Calculations on Pd2CoNa2O6 (C2/m) with r2SCAN+U yield an electron band mass of 2.00 m0.
Calculations on Zn2Cu3Ni (C2/m) with DFT (r2SCAN) yield an enthalpy of formation of -0.1 eV per atom.
Calculations on CdHClF2 (P21/m) with r2SCAN+rVV10 yield a H–F nearest-neighbor distance of 0.99 angstrom, a Cd–F nearest-neighbor distance of 2.26 angstrom and a Cd–Cl nearest-neighbor distance of 2.71 angstrom.
Calculations on MgBi2PbO6 (R3) with DFT (r2SCAN) yield a ΔE_hull of 32 meV per atom, a cohesive energy of the solid of 4.12 eV per atom, a mass density of 8.77 g/cm3 and an E_form (SOC) of -1.390 eV per atom.
Calculations on In2YLaSe4 (P2/m) with r2SCAN+rVV10 yield an electron density-of-states effective mass of 0.93 m0, a NC (300 K) of 2.2e+19 cm⁻³, a ΔE to next CB of 0.17 eV, an effective mass of a hole (m*h) of 0.28 m0, a density-of-states mass md* for holes of 0.29 m0 and an effective density of states at the valence band edge at 300 K of 4e+18 cm⁻³.
Calculations on GaPt3Sc4 (R-3m) with DFT (r2SCAN) (remark: metallic, and in good metals electrons carry most of the heat) yield a B/G of 3.20, a longitudinal elastic wave velocity (vl) of 4.38 km/s, a transverse speed of sound of 2.06 km/s, an average sound speed v_avg of 2.32 km/s, a θD of 263 K and a lower limit of lattice thermal conductivity of 0.69 W/mK.
Calculations on In6Ir6Sr (Immm) with DFT (r2SCAN) yield a reflectivity (450 nm) of 50 %, a reflectivity (550 nm) of 58 %, a reflectivity (633 nm) of 56 % and a reflectivity (650 nm) of 56 %.
Calculations on Mn2YBaO5 (P4/mmm) with r2SCAN+U yield a color coordinate L* of 38, an a* of -4, a CIELAB b* (+ yellow, − blue) of -8 and a C* of 9.